crystal, case, functional, remark, ¹⁷O quadrupole coupling constant (C_Q) [MHz], electric field gradient asymmetry parameter
amorphous InGaZnO4 generated with a cooling rate of 270 K/ps, "O atom (bonded to 1 In, 1 Ga and 1 Zn at 1.86 to 2.04 Å), pristine, quenched model 5", r²SCAN, such values missed their lab check; a learned potential made the glass, 4.48, 0.84